| crystal | symmetry | case | functional | calculated band gap Eg [eV] |
|---|---|---|---|---|
| Fe1 Mn2 O9 Sr3 | P3m1, trigonal | - | PBEsol+DMFT | 0.00 |
| Al3 As2 In1 N2 | Cm, monoclinic | at p = 3 GPa | DFT (PBEsol) | 0.00 |